Simulation summary

trigonal ordered Sr0.25Ca0.75Mg2 (space group P3m1, #156) by PBE -> ΔH_mix relative to CaMg2 (P63/mmc) and SrMg2 (P63/mmc) 2.465 meV/atom